DFT results

* Zn2Sn2SSe2Te (Pmm2): MS-B86bl (remark: doubtful: it includes the strain energy of another functional's geometry) heat of formation -0.22 eV per atom
* rhombohedral intermetallic MgLaPtAu (R3m, rhombohedral): revTPSS heat of formation -0.77 eV per atom
* triclinic PtSn2Se3S3 (P1, triclinic): rev-vdW-DF2 heat of formation -0.44 eV per atom
* cubic intermetallic SrCa3Ag (Pm-3m, cubic): PET-OMAD-S (machine-learned potential) heat of formation -0.07 eV per atom